DFT results

Mn<sub>2</sub>WO<sub>7</sub> [C2/c, No. 15]
functional: r2SCAN+U+rVV10
largest atomic moment: 2.57 μB
magnetisation: 0.00 T
lead of parallel spins over the best other order: -11 meV per magnetic atom

Nb<sub>4</sub>Fe<sub>2</sub>Ge [Cmmm, No. 65]
functional: PBEsol
remark: the magnetic order is undecided
largest atomic moment: 1.35 μB
magnetisation: 0.26 T
size of the spin polarisation at Fermi level: 7 %
lead of parallel spins over the best other order: 1 meV per magnetic atom